{"compound": "VHfTaC3", "space_group": "I4mm", "system": "(110) surface, 4.4 Å film", "method": "SOGGA", "N(E) within ~0.2 eV of E_F [states/eV per atom]": 0.470}
{"compound": "Y3Sc7", "space_group": "C2/m", "system": "(110) surface, 9.0 Å film", "method": "r²SCAN", "N(E) within ~0.2 eV of E_F [states/eV per atom]": 2.030}
{"compound": "ScHfZr2", "space_group": "Pnma", "system": "(001) surface, 12.8 Å film", "method": "HSE", "N(E) within ~0.2 eV of E_F [states/eV per atom]": 0.697}
{"compound": "intermetallic Mg3Y3Ir2Au", "space_group": "P-62m", "system": "(10-10) facet, 12.7 Å film", "method": "v2-sregTM", "N(E) within ~0.2 eV of E_F [states/eV per atom]": 0.649}
{"compound": "Ir", "space_group": "P63/mmc", "system": "(0001) surface, 11.1 Å film", "method": "HSE", "N(E) within ~0.2 eV of E_F [states/eV per atom]": 0.858}
{"compound": "intermetallic Ni2AgIn2", "space_group": "P3m1", "system": "(11-20) facet, 4.3 Å film", "method": "HSEsol", "remark": "doubtful", "N(E) within ~0.2 eV of E_F [states/eV per atom]": 0.465}
{"compound": "Ir3PtGa4", "space_group": "P4/mmm", "system": "(110) surface, 10.3 Å film", "method": "r²SCAN", "N(E) within ~0.2 eV of E_F [states/eV per atom]": 0.321}
{"compound": "intermetallic Ru5Rh", "space_group": "C2/m", "system": "(100) facet, 9.4 Å film", "method": "GGA-PBEsol", "N(E) within ~0.2 eV of E_F [states/eV per atom]": 1.224}
{"compound": "intermetallic MoRh3Zn2", "space_group": "P4/mmm", "method": "r2SCAN+rVV10", "N(E) within ~0.2 eV of E_F [states/eV per atom]": 0.581}
{"compound": "Ga3Al2N3P2", "space_group": "R3m", "method": "EV93", "N(E) within ~0.2 eV of E_F [states/eV per atom]": 0.060}
{"compound": "Sc4Au3In", "space_group": "R-3m", "system": "(11-20) surface, 12.0 Å film", "method": "GGA-PBEsol", "N(E) within ~0.2 eV of E_F [states/eV per atom]": 0.883}
{"compound": "Pt8Ge (platinum germanide)", "space_group": "I4/mmm", "system": "(110) facet, 11.7 Å film", "method": "r²SCAN", "N(E) within ~0.2 eV of E_F [states/eV per atom]": 1.065}
{"compound": "Ta6Cr5Mn", "space_group": "Immm", "system": "(001) surface, 13.0 Å film", "method": "HSE", "N(E) within ~0.2 eV of E_F [states/eV per atom]": 0.831}
{"compound": "Ga2PSb", "space_group": "C2/m", "system": "(010) surface, 7.3 Å film", "method": "GGA-PBEsol", "remark": "doubtful", "N(E) within ~0.2 eV of E_F [states/eV per atom]": 0.378}
{"compound": "TaWMo3S10 (tantalum tungsten molybdenum sulfide)", "space_group": "Cm", "system": "atomically thin sheet, 1 layer", "method": "r2SCAN+D3(BJ)", "N(E) within ~0.2 eV of E_F [states/eV per atom]": 0.229}
{"compound": "intermetallic Fe3Al", "space_group": "I4/mmm", "method": "HISS", "remark": "doubtful: the run may have ended in a false, metastable or unconverged electronic or spin state", "N(E) within ~0.2 eV of E_F [states/eV per atom]": 0.294, "degree of spin polarisation around E_F [%]": -24.02}